monoclinic RbCr3O8 (C2/m) / r2SCAN+U / hole mass along the b-axis 7.7 m_e / effective hole mass parallel to a 11 m_e
triclinic C22H28N6O8Zn (P-1) / r2SCAN+rVV10 / mh* (3° from b) 2.9 m_e / hole effective mass at 11° from the a* axis 28 m_e
orthorhombic Na3Sr2EuBiAs2 (Amm2) / r2SCAN+rVV10 / effective hole mass parallel to a 2.9 m_e
triclinic C5H6N3Br (P-1) / r2SCAN+rVV10 / effective hole mass 16° away from the [01−1] direction 5.2 m_e / effective hole mass along a direction 11° from the a axis 16 m_e / effective hole mass 13° away from the [1−1−1] direction 21 m_e
triclinic KNpSn2Cl8 (P-1) / r2SCAN+rVV10 / hole effective mass at 22° from the a* axis 27 m_e / effective hole mass 20° away from the [110] direction 34 m_e
rhombohedral NaCo(CO3)2 (R-3) / r2SCAN+U / mh* (ab plane) 4.0 m_e / c-axis hole mass mh,c 25 m_e
monoclinic Bi2SbS4Br (C2/m) / r2SCAN+rVV10 / m* of holes at 4° from the c-axis 0.29 m_e / hole mass along the b-axis 0.30 m_e / hole effective mass at 4° from the a* axis 0.41 m_e
monoclinic Sr2IrNbO6 (C2/m) / r2SCAN / c-axis hole mass mh,c 1.7 m_e / hole mass along the b-axis 1.8 m_e / effective hole mass mh along the reciprocal axis a* 4.0 m_e
trigonal AcInPuO6 (P-31c) / r2SCAN / mh* (ab plane) 5.1 m_e / c-axis hole mass mh,c 14 m_e
rhombohedral Pm6WO12 (R-3) / r2SCAN / mh* (ab plane) 2.7 m_e / c-axis hole mass mh,c 9.5 m_e
Au2SnF8 (P-1) / r2SCAN+rVV10 / hole effective mass at 35° from the a* axis 8.9 m_e / mh* (38° from b*) 26 m_e / valence-band hole effective mass at an angle of 40° to the reciprocal axis c* 31 m_e
rhombohedral CsLaPo2 (R-3m) / r2SCAN+rVV10 / mh* (ab plane) 0.50 m_e / c-axis hole mass mh,c 2.4 m_e